formula & space group & method & E$_{form}$ [eV per atom] \\
\hline
K$_2$TaO$_3$(OH) & Cm & r2SCAN meta-GGA & -2.36 \\
BiAl(BO3)2 & C2 & HSE06 hybrid DFT & -2.36 \\
Tl$_3$SbS$_3$ & R3m & HSEsol & -0.35 \\
lithium thallium lanthanum oxide Li$_2$TlLaO$_4$ & I$\bar{4}$2m & r2SCAN meta-GGA & -2.11 \\
MgZrNi intermetallic & Fmmm & r2SCAN meta-GGA & -0.17 \\
C$_8$H$_{10}$S$_2$ & P1 & r2SCAN+D4 & -0.04 \\
actinium nickel rhenium oxide Ac$_2$NiReO$_6$ & R$\bar{3}$ & r2SCAN+U+rVV10 & -2.69 \\
(NS$_2$F$_4$)(AsF$_6$) & P2$_1$ & r2SCAN+D4 & -1.74 \\